Compound, Case, Functional, Remark, Result
the reaction SiFCH3* → CH3* + SiF* on Si-terminated hexagonal MoSi2(10-11), -, r²SCAN+rVV10//rev-vdW-DF2, not checked against measurements, reaction energy (each species adsorbed separately) -0.19 eV
the reaction Ru(chd)* + O* → Ru(cyclo[CH2CHCHCHCHCH])* + OH* on Ru(10-11), "chd: 1,3-cyclohexadiene", r²SCAN+rVV10//rev-vdW-DF2, this method puts whole depositions too far uphill, reaction energy (each species adsorbed separately) -0.18 eV
OH-terminated amorphous SiO2 (4.1 OH nm⁻²), "reaction [C5H9O2]* + Mo(CO)6 → [C5H9O2]Mo(CO)5* + CO at a full inhibitor layer of pivalic acid (bound by tBuCOOH + OH* → C5H9O2* + H2O; 2.8 per nm²), less one molecule per cell,, 1.45 nm² cell", HSE06-D3(BJ)//r²SCAN+rVV10, not checked against measurements; one patch of a glass that a learned potential made; the slab has a lower form, reaction energy (from the separated reactants to the adsorbed products) 0.28 eV
decomposition of adsorbed CH3C(CH)O to adsorbed CH3CO and adsorbed CH on the Ir(211) surface, -, r²SCAN+rVV10//rev-vdW-DF2, not checked against measurements, reaction energy (each species adsorbed separately) -0.59 eV